Simulation summary

rev-vdW-DF2 predicts that cyclo[CH₂CH₂CH₂CH₂CH₂CH₂CH₂CH₂]_ads → cyclo[CH₂CH₂CH₂CH₂CH₂CH₂CH₂CH]_ads + H_ads at the iridium (100) surface (remark: this method missed its lab check) has a forward activation barrier from the adsorbed reactant of 0.41 eV and an ETS relative to the gas-phase reactant of -0.45 eV.
HSE06 (partly with r²SCAN force constants) + T-matrix predicts that interstitial Ru in wurtzite AlN (space group P63mc) (charge +2) (remark: not checked against measurements; the defect's scattering is probably a little low; a charged defect's resonance can depend on the cell's size) has a frequency of the lowest phonon-scattering resonance, sharp or broad, determined from scattering phase shifts of 6.1 THz.
RPBE//rev-vdW-DF2 predicts that the dissociation of adsorbed Ni(CO)₄ into adsorbed Ni(CO)₃ and CO on the Ni/Si-terminated NiSi(111) surface bearing 5.2 Cl atoms per nm² (cell cross-section 1.16 nm^2) (remark: an adsorbed state may be short-lived; the barrier may be far too high, as the path may not begin at the reactant's lowest pose; the layer rearranges into a higher form than its reference, and a lower one may exist; the search may have missed a lower arrangement of the layer; the barrier may be far too high, as the top wasn't joined to the reactant; no saddle, as the path falls straight to the products; the reactant is unbound in this method, so this means little) has a top of the proposed energy profile, referenced to the adsorbed reactant of 2.02 eV.
r²SCAN+rVV10 predicts that perovskite BaTiO3 with 4 Nd for Ba and 4 Al for Ti in 8 formula units (one quasi-random cell, stress-free, space group Cc, pseudocubic axes a ≤ b ≤ c) (remark: not checked against measurements) has a unit-cell dimension a of 3.868 Å, a b of 3.868 Å, a c-axis length of 3.881 Å, a V/f.u. of 58.05 Å³, an average cation–anion–cation bond angle between linked octahedra of 171.5 deg and a largest deviation of α, β or γ from 90° of 0.1 deg.
transition-state theory with Eckart tunneling on PBE0-D3(BJ)//ωB97X-D3(BJ) predicts that the gas-phase protolysis Sc(MeCp)3 + HCOOH → Sc(HCOO)(MeCp)2 + MeCpH (MeCpH: 1-methylcyclopentadiene) (remark: the same calculation in ωB97M-V missed its lab check on rates; overstated, as the saddle lies below the reactants) has a log10(k∞/cm³ molecule⁻¹ s⁻¹) at 100 °C of -9.5, a log10(k∞/cm³ molecule⁻¹ s⁻¹) at 200 °C of -9.9, a log10(k∞/cm³ molecule⁻¹ s⁻¹) at 300 °C of -10.7 and a log10(k∞/cm³ molecule⁻¹ s⁻¹) at 400 °C of -11.2.
rev-vdW-DF2//r²SCAN+rVV10 predicts that CF2 adsorbed on hydroxylated α-Al2O3(0001), with 5.1 terminal OH and 5.1 bridging OH per nm² (coverage 0.73 per nm², intact) (remark: not checked against measurements; at best metastable, as a reacted form is lower in r2SCAN+rVV10; a bond of the surface opens) has an adsorption energy (negative if bound) of -1.01 eV.
r2SCAN predicts that a defect pair of a phosphorus antisite on the indium site and magnesium at the indium position (P_In–Mg_In) in zinc blende indium monophosphide (charge +1, Cs symmetry, atom: the defect's P, with 4 P as neighbours) (remark: further local modes may be missing) has a largest principal self-force constant with all other atoms frozen of 12.6 eV/Å², an intermediate principal value of the onsite force-constant tensor Φii (all other atoms clamped) of 11.6 eV/Å² and an on-site force constant along the softest direction (all other atoms fixed) of 11.4 eV/Å².
G0W0@ωB97X-D3(BJ)//ωB97X-D3(BJ) gives gaseous SeHPh (name: hydrido(phenyl)selenium) a binding energy of occupied level 7, counted from the highest, with levels of like energy grouped of 14.1 eV, a binding energy of occupied level 8, counted from the highest, with levels of like energy grouped of 14.7 eV, a binding energy of occupied level 9, counted from the highest, with levels of like energy grouped of 15.6 eV, a binding energy of occupied level 10, counted from the highest, with levels of like energy grouped of 17.2 eV, a binding energy of occupied level 11, counted from the highest, with levels of like energy grouped of 19.3 eV and a binding energy of occupied level 12, counted from the highest, with levels of like energy grouped of 19.9 eV.
r2SCAN gives a Zn atom (bonded to 4 O at 1.94 to 1.99 Å) in amorphous In-Zn oxide (In:Zn = 2:1) (defect-free, quenched sample 3) (remark: such values missed their lab check; a learned potential made the glass) a ⁶⁷Zn NMR quadrupolar coupling parameter C_Q of -8.7 MHz and an asymmetry parameter of the nuclear quadrupole interaction of 0.59.
r2SCAN predicts that a pair of substitutional Cu and S atoms on the Mo sublattice of molybdenum (Mo) (space group Im-3m) (108-site supercell, 2.36 Å apart on lattice sites 2.73 Å apart, no shared host neighbours) has a relaxation volume change ΔV_rel on pairing of 1.4 Å³, a greatest distance moved by a host atom of 0.07 Å, a net Bader charge of copper of -0.27 e, a nearest Cu–Mo separation of 2.65 Å, a displacement of Cu from the ideal lattice site of 0.12 Å and a net Bader charge of sulfur of -0.98 e.
HSE06 gives a defect pair of interstitial hydrogen and tungsten at the hafnium position (Hᵢ–W_Hf) in ordered Hf₀.₅Zr₀.₅O₂ (space group Pc) (polar orthorhombic phase, Hf and Zr in alternate (001) planes, charge +1, spin 1, about C1 symmetry, nucleus: Zr with 7 O at 2.03 to 2.27 Å, 3.37 Å from the atom with the most spin) (remark: hardly checked against measurements for such a metal; the isotropic part is numerically unsure by about 3 MHz; the isotropic part lacks core polarization) a ⁹¹Zr principal hyperfine coupling constant of smallest magnitude of -6.92 MHz, a ⁹¹Zr principal hyperfine coupling constant of intermediate magnitude of -7.57 MHz and a ⁹¹Zr hyperfine interaction tensor eigenvalue of greatest magnitude of -8.31 MHz.
RPBE on r²SCAN geometries predicts that solute Cd atoms in trimolybdenum silicide (Mo₃Si) (space group Pm-3n) (rich limits from the elemental reference phases or the onset of spontaneous vacancy formation, neglecting secondary compound phases) (remark: not checked against measurements; this route is in doubt) has an activation energy for interstitial diffusion at equilibrium under Mo-rich conditions, referenced to the most stable site of 8.39 eV and an activation energy for interstitial diffusion at equilibrium under Si-rich conditions, referenced to the most stable site of 7.17 eV.
rev-vdW-DF2//r²SCAN+rVV10 gives the reaction 1/2 Cl2(g) → Cl(surface) on initially clean Au(111) after adsorption of 10.3 Cl atoms per nm² (0.87 nm^2 surface supercell) (remark: r2SCAN+rVV10 missed its lab check; a rebuilt layer, which a real surface needn't reach) a ΔEr averaged over coverage from 0 to this value of -0.82 eV and an avg. reaction energy, initial coverage 6.9 nm⁻², final coverage as stated of -0.49 eV.
B2GP-PLYP-D3(BJ)//ωB97X-D3(BJ) gives the gas-phase dissociative electron attachment e⁻ + SeMe(OSiMe3) → SeMe + OSiMe3⁻ (remark: not checked against measurements) a thermochemical threshold at 0 K of -0.13 eV.
r²SCAN+rVV10//rev-vdW-DF2 predicts that CH₂NH(ads) → CH₂(ads) + NH(ads) on NiAl(100) with Al termination (remark: not checked against measurements) has an energy of reaction with all species adsorbed separately of -0.35 eV.
r²SCAN+rVV10 predicts that an adsorbed Ir_3 cluster on the clean (001) surface of C54-type TiSi₂ (lowest-energy structure found, surface reactions included) (remark: may include a change of the surface itself; it reacts with the surface, and a lower structure may well be missing; the thin slab distorts; the surface is metastable, as it has a lower form) has a net atomic charge summed over the cluster, Bader method of -6.32 e and a metal–support adhesion energy of the whole cluster, with the free cluster held in its adsorbed shape (positive if bound) of 21.98 eV.
ωB97X-D3(BJ) gives the gas-phase ligand-exchange TS for HfH₂(CH₃O)₂ + AlH₃ → HfH₃(CH₃O) + AlH₂(CH₃O) (on the S = 0 spin surface) a magnitude of the imaginary wavenumber of 299 cm-1, a Hf–Al bond length (additional bond between the reactants) of 2.82 Å, a Mayer bond order for the additional inter-reactant Hf-Al bond of 0.31, a H–Al bond length (additional bond between the reactants) of 1.67 Å, a Mayer bond order for the additional inter-reactant H-Al bond of 0.60 and a Hirshfeld fragment charge (first reactant) of 0.14 e.
optB88-vdW//rev-vdW-DF2 gives Al(C₂H₅)Cl₂(ads) → AlCl₂(ads) + C₂H₅(ads) on Al/Cu-terminated θ CuAl₂(101) (remark: the same calculation in rev-vdW-DF2 missed its lab check) a forward activation barrier from the adsorbed reactant of 0.87 eV and an ETS relative to the gas-phase reactant of -0.67 eV.
r²SCAN on r²SCAN+rVV10 geometries gives a C atom (in C3H9Si; bonded to 3 H and Si; one of 3 alike) of the adsorbed product of the step SiMe3(NMe2) → SiMe3* + NMe2* on O(2×1)/W(110) with threefold-hollow adsorption at θ_O = 0.5 (adsorbed at an areal density of 0.88/nm²) (remark: the product may have lower forms; the hole is probably overscreened in this small cell) a Bader charge on core-ionised C, counting the hole's positive charge of -1.41 e and an adsorbate Bader electron gain in the core-hole state (overstates charge transfer) of 0.30.
LDA gives Mg-substituted polar orthorhombic ZrO₂ with Mg on 3.12% of cation sites, having compensating vacancies on 1.56% and uncompensated vacancies on 1.56% of its O sites (σ = 0, single SQS configuration, Zr₃₁MgO₆₂) (remark: not checked against measurements) a mean static k value at fixed strain of 25.1, a mean high-frequency relative permittivity of 5.64, a static k value along the long a-axis at fixed strain of 21.1, a clamped static relative permittivity along b of 26.4 and a clamped static relative permittivity along the polar axis c of 27.9.
HSE06 on r²SCAN geometries predicts that an O atom (bonded to 1 In, 1 Ga and 1 Zn; 3.29 Å from the defect) at an O vacancy (charge 0; the missing O was bonded to 1 In, 2 Ga and 1 Zn; nearest metals Ga at 1.5 Å, Zn at 1.8 Å, In at 2.3 Å, Ga at 2.8 Å and Zn at 3.1 Å) in non-crystalline In–Ga–Zn oxide with [In]:[Ga]:[Zn] = 1:4:1 (remark: such values missed their lab check; a learned potential made the glass) has a ¹⁷O quadrupolar coupling constant C_Q of 4.63 MHz.
r²SCAN on HSE06 geometries predicts that a defect pair of yttrium at the hafnium position and fluorine at the oxygen position (Y_Hf–F_O) in monoclinic hafnium(IV) oxide (space group P2₁/c) (charge +1, spin 1/2, on the O site with 3 Hf at a mean 2.08 Å, about C1 symmetry, nucleus: Hf with 7 O at 2.04 to 2.25 Å, 3.49 Å from the atom with the most spin) has a ∫(ρ↑ − ρ↓) dV over the atom's Voronoi cell of -0.004 electrons.
r²SCAN+rVV10 predicts that a gain peak (mostly the rock of CH3 bonded to C) in the infrared difference spectrum (after less before, reacting groups only, field normal to the surface, 20 cm-1 line width) of the step ZnEt2 → ZnEt* + Et* on uncovered (111) face of rhodium (supercell cross-section 1.0 nm²) (remark: not checked against measurements; the product may have lower forms) has a per-cell gain in infrared absorption intensity, given as that of one equally tall line of 50 km/mol.
TASK gives a Si vacancy with N in place of C beside it near the interface of nitrided SiO2 on the polar faces of 4H-SiC (3.2 Å deep on the 4H-SiC side of interface 1, nitrided SiO₂/Si-face 4H-SiC(0001)) (remark: one site in one model; the defect moves or rebonds away from this site; its rebonding leaves an atom further out short of a bond; a broken-symmetry spin state; the same calculation in HSE06 missed its lab check) a defect level (+2/0) above EV of 4H-SiC of 0.06 eV.
r2SCAN gives a defect pair of interstitial carbon and interstitial carbon (Cᵢ–Cᵢ) in diamond (carbon) (charge -1, C1 symmetry, local vibrational mode: the 4th highest of 9 found about its light atoms) a share of the mode's kinetic energy on the defect's C with the shorter distance to its nearest C of 0.45, a modal kinetic energy fraction (one C at 1.36 Å from the defect C) of 0.23, a modal kinetic energy fraction (one C at 1.40 Å from the defect C) of 0.12, a modal kinetic energy fraction (one C at 1.28 Å from the defect C) of 0.11 and an angle of the motion from a ⟨111⟩ direction for the defect's C with the shorter distance to its nearest C of 12 deg.
TASK on r²SCAN geometries predicts that diamond (Fd-3m) with Bi on 3.12% of the C sites (5.5×10²¹ cm⁻³) (periodic array of neutral dopants, at the undoped r2SCAN lattice, no spin-orbit coupling) (remark: not checked against measurements; its carriers are neither clearly free nor bound) has a doping-induced shift of the lowest sublevel of the split valence band edge of -1.799 eV, a share of the valence-band-edge spectral weight in the lowest split level of 22 %, a shift of the second-lowest VBM sublevel (doped − undoped) of 0.555 eV and a spectral weight in the next-to-lowest level arising from valence band edge splitting of 67 %.
r²SCAN on PBEsol geometries predicts that molybdenum atoms randomly occupying copper lattice sites in copper (Cu) (space group Fm-3m) (concentration of 5.8 per 100 lattice sites, magnetic moments initialized parallel) (remark: this functional tends to overestimate metals' moments; relaxed without spin) has a density of states at the Fermi level of 0.39 states/(eV atom).
LC-ωPBE-D3(BJ)/SMD//B3LYP-D4 gives the aqueous oxidation of the Si-Si bond of Si(SiH3)F2-SiH3 (a cluster model of silicon) by H2O2 (1 further explicit water, etchant at 1 mol/L, multistep oxidation) (remark: this method missed its lab check) an activation free energy at 25 °C (largest rise from the reactants or any earlier minimum) of 103.3 kJ/mol and a common logarithm of the transition-state theory (TST) rate per bond per second in 1 molar etchant at 25 °C of -5.3.
LAK on r²SCAN geometries predicts that an In atom (with a share of the trapped electrons; neighbours O at 2.10, 2.18, 2.29, 2.35 and 2.39 Å; nearest metal In at 2.79 Å; 2.73 Å from the defect) at interstitial H (charge -1; as a hydroxyl; nearest metals Ga at 2.3 Å, Ga at 2.6 Å, In at 2.6 Å, Ga at 2.7 Å and In at 2.7 Å) in amorphous In-Ga oxide (In:Ga = 1:1) (remark: such values missed their lab check, which had only other elements; a learned potential made the glass; metals trap two of the electrons, and in HSE06 such forms are almost never as stable as charge +1; includes a lasting rearrangement of the glass) has a ¹¹⁵In NQCC (C_Q) of -353 MHz and an asymmetry parameter of the nuclear quadrupole interaction of 0.41.
PBE0-D3(BJ)//ωB97X-D3(BJ) predicts that gaseous Mo(CH3N(CH3)NH)Br3 (remark: the singlet is spin-contaminated, so the true gap may be twice this) has an ES − ET of 33.8 kJ/mol.
r²SCAN-D4/SMD//B3LYP-D4 with no outer waters and a literature proton hydration energy gives the aqueous deprotonation reaction [Mg(C₂H₄NO₂)(H₂O)₄]⁺ → [Mg(C₂H₄NO₂)(OH)(H₂O)₃] + H⁺ (ligand, in any protonation state: glycinate) (remark: the same calculation in ωB97M-V/SMD missed its lab check; the method's mean absolute error on like measurements is 4.0 log units) a pKa (25 °C) of 14.2.
optB88-vdW predicts that tungsten(IV) selenide (WSe₂) (space group P6₃/mmc) (2H, relaxed (pure) shear in the (0001)[2-1-10] system) (remark: the same calculation in r2SCAN+rVV10 missed its lab check) has a τ_ideal (true shear stress, first peak) of 0.52 GPa.